Q: What does rVV10 give for K2Li4BiAs (space group Pmm2)?
A: The transverse sound velocity vt of the polycrystalline aggregate is 1.895 km/s and the Debye temperature from elastic constants is 210.5 K.